r²SCAN predicts that the (021) face of orthorhombic Ga3Al in Cmmm, no. 65 (terminated by Ga3Al over Ga3Al) has a shift of the outer Ga atoms toward the vacuum, relative to the slab midplane of -0.07 Å and a shift of the outer Al atoms toward the vacuum, relative to the slab midplane of -0.23 Å.